Calculated properties

Q: What does PET-OMAD-S (machine-learned potential) give for MgAl2GeN4 (I-42m)?
A: The shear modulus (Hill average) is 94.36 GPa, the Young's modulus (Hill average) is 240.0 GPa, the elastic constant C11 is 258.6 GPa, the elastic constant C12 is 124.1 GPa, the elastic constant C13 is 145.8 GPa and the elastic constant C33 is 229.6 GPa.

Q: What does DFT (PBEsol) give for Pd2PtAu (P4/mmm)?
A: The bulk modulus is 215 GPa.

Q: What does PET-MAD-S 1.6 (machine-learned potential) give for Nb4Cu3 (P6/mmm)?
A: The lowest optical phonon at the zone centre (negative if imaginary) is 108.7 cm⁻¹.

Task: estimate the SevenNet-0 (machine-learned potential) result for HfTaMo2 (Fm-3m).
Answer: formation energy -0.2 eV/atom

Q: What does HSE06+D3(BJ) give for NbWSSe3 (P3m1) (-0.8% biaxial strain in the (0001) plane)?
A: The computed band gap is 0.0 eV.

Task: estimate the HISS result for YIn2Sc3O6 (C2/m).
Answer: computed band gap 0.0 eV

Q: What does SevenNet-0 (machine-learned potential) give for NbPdGa (P63/mmc)?
A: The shear modulus (Hill average) is 39.22 GPa, the Young's modulus (Hill average) is 109.7 GPa, the elastic constant C11 is 248.1 GPa, the elastic constant C12 is 168.3 GPa, the elastic constant C13 is 139.9 GPa and the elastic constant C33 is 240.8 GPa.

Task: estimate the PET-OMAD-S (machine-learned potential) result for ordered Hg0.2Cd0.8Se0.8Te0.2 (Imm2).
Answer: volume 29 Å³/atom